With r²SCAN, we obtain for a (001)-oriented surface of LiIr<sub>2</sub>Si<sub>2</sub> (I4/mmm, No. 139) (slab: large) a ΔE<sub>ads</sub>(CO) at the r²SCAN level of -0.41 eV.
With r²SCAN, we obtain for a (001)-oriented surface of Li<sub>7</sub>Hf<sub>14</sub>N<sub>18</sub> (C2/m, No. 12) (slab: large) a ΔE<sub>ads</sub>(CO) at the r²SCAN level of -0.39 eV.
Calculations on the (0001) surface of Ta3In2C2 (P63/mmc) with r²SCAN yield a ΔE<sub>ads</sub>(CO) at the r²SCAN level of -0.11 eV.
Calculations on a (001)-oriented surface of KBa<sub>7</sub>Ni<sub>9</sub>Ru<sub>3</sub>Zn<sub>4</sub>GeAs<sub>15</sub> (Pmm2, No. 25) (slab: large) with r²SCAN yield a ΔE<sub>ads</sub>(CO) at the r²SCAN level of -0.24 eV.
With r²SCAN, we obtain for the (001) surface of Hf3Zr2TaC4N2 (Pmma) (slab: large) a ΔE<sub>ads</sub>(CO) at the r²SCAN level of -0.74 eV.
With r²SCAN, we obtain for a (110)-oriented surface of NaIr<sub>2</sub>Si<sub>2</sub> (P4/mbm, No. 127) a ΔE<sub>ads</sub>(CO) at the r²SCAN level of -2.30 eV.
With r²SCAN, we obtain for AuMn2LaTe2O12(001) (P-1, no. 2) a ΔE<sub>ads</sub>(CO) at the r²SCAN level of -2.36 eV, a ΔE<sub>ads</sub>(NO) at the r²SCAN level of 1.92 eV and a r2SCAN adsorption energy difference (CO minus NO) of -4.28 eV.